## ordered Sn0.5Si0.5O2 [#3], +1% [010] uniaxial strain
PET-OMat-S (machine-learned potential) results
volume: 14.8 Å³ per atom